{"formula": "Pd₂SrGe₂", "sg": "I4/mmm, No. 139", "xc": "DFT (r2SCAN)", "integrated solar absorptance A_sol of an optically flat surface [%]": 40, "LSPR quality factor −ε′/ε″ (λ = 633 nm)": 0.40, "reflectivity at 633 nm [%]": 55, "visible light transmittance of a film 10 nm thick [%]": 50, "polarization contrast in reflectance at 633 nm [points]": 21, "Ep,mid/Ep,max of the three principal plasma energies": 0.95}
{"formula": "K7SrCuSb", "sg": "P3m1", "xc": "DFT (r2SCAN)", "formation energy from the elements [eV per atom]": -0.18}
{"formula": "SnHfBa₂O₆", "sg": "I4/mmm, No. 139", "xc": "hybrid DFT (HSE06)", "mean atomic volume [A^3/atom]": 14.3}
{"formula": "ZnCuGe", "sg": "F4̄3m, No. 216", "xc": "r2SCAN, from the optical spectrum", "ħω_p (Drude) [eV]": 8.16}